First-principles data

Task: estimate the r2SCAN result for the silicon self-interstitial adjacent to a bismuth substitutional (Si_i–Bi_Si) in diamond cubic Si [#227] (total magnetic moment 1 μB for q = +2 and 0 μB for q = +1, metastable configuration at q = +2) (remark: one charge is never the lowest (negative U); the pair isn't bound at some charges; one vibration describes it poorly; such barriers missed their lab check, and real ones can be far lower).
Answer: hole capture barrier Eb (classical, CCD, initial charge state q = +1) 0.18 eV